Calculated properties

| formula | space group | system | theory | E(ε) − E(0) [meV/atom] | stress along the uniaxial loading direction (positive for tension) [GPa] |
|---|---|---|---|---|---|
| wurtzite BeO | P63mc, no. 186 | +1% [1-100] uniaxial strain | PBEsol | 0.831 | 3.875 |